{"compound": "hydroxylated α-cristobalite SiO2(101) (single silanols, 4.9 OH/nm²)", "system": "surface O atom (bonded to H and Si, and to Hf of the adsorbate; level with the adsorbate-free surface's top heavy atom) beside the adsorbed product of the step O-Hf(OEt)3* + H2O → O-Hf(OH)(OEt)2* + EtOH (earlier: Hf(OEt)4 monomer binds at O-H and loses OEt as EtOH), coverage 0.61 per nm²", "method": "PBEsol ΔSCF on r2SCAN+rVV10 geometries", "remark": "its lab check passed, but had no case like this; the product may have lower forms", "core-level O 1s binding energy (from the vacuum level of the adsorbate-free surface, calibrated to one measured line) [eV]": 539.36, "core-level O 1s binding-energy shift (relative to the substrate's own line) [eV]": 1.42}
{"compound": "surface-hydroxylated m-HfO2(-111) (2.3 OH_t and 2.3 OH_br per nm²)", "system": "surface O atom (bonded to 3 Hf, and to Hf of the adsorbate; 1.3 Å below the adsorbate-free surface's top heavy atom) beside the adsorbed product of the step O-H* + Hf(NEtMe)4 → O-Hf(NEtMe)3* + HNEtMe, coverage 0.76 per nm²", "method": "HSE06 ΔSCF on r2SCAN+rVV10 geometries", "remark": "its lab check passed, but had no case like this; the product may have lower forms", "core-level O 1s binding energy (from the vacuum level of the adsorbate-free surface, calibrated to one measured line) [eV]": 535.14, "core-level O 1s binding-energy shift (relative to the substrate's own line) [eV]": -0.06}
{"compound": "clean amorphous Al2O3 surface", "system": "surface O atom (bonded to 2 Al, and to O of the adsorbate; level with the adsorbate-free surface's top heavy atom) beside adsorbed atomic O, coverage 0.90 per nm²", "method": "r2SCAN ΔSCF on r2SCAN+rVV10 geometries", "remark": "one small patch, and a learned potential made the glass; less sure, as electrons probably drifted into a level that the hole pulls down", "core-level O 1s binding energy (from the vacuum level of the adsorbate-free surface, calibrated to one measured line) [eV]": 538.13, "core-level O 1s binding-energy shift (relative to the substrate's own line) [eV]": 1.26, "final-state (screening) part of the O 1s shift (relative to the substrate's own line) [eV]": 0.15}
{"compound": "HfO2 (amorphous) contacted on both sides by TiN(001)", "system": "added O atom (bonded to 1 Ti at 1.89 Å and 2 Hf at 2.00 to 2.05 Å; 1.7 Å into the amorphous HfO2 from the electrode's outer plane) at interstitial O (1.7 Å into the amorphous HfO2 from the electrode's outer plane) in a stack", "method": "PBEsol ΔSCF on r2SCAN geometries", "remark": "atoms' shifts narrowly missed their lab check; one small model of the interface; the stack has a lower, rebuilt form; includes a wider rearrangement of the stack; atoms move off their sites; the oxide's binding energies are probably too high", "core-level O 1s binding energy (from the Fermi level, calibrated to one measured line) [eV]": 530.53}
{"compound": "Si(100)-(2×1), with one OH and one H on each dimer, and every OH on the same side of the row", "system": "surface O atom (bonded to H and Si, and to B of the adsorbate; donating an H bond to O; 0.1 Å below the adsorbate-free surface's top heavy atom) beside intact adsorbed BF3, coverage 0.85 per nm²", "method": "HSE06 ΔSCF on r2SCAN+rVV10 geometries", "remark": "its lab check passed, but had no case like this", "core-level O 1s binding energy (from the vacuum level of the adsorbate-free surface, calibrated to one measured line) [eV]": 538.23}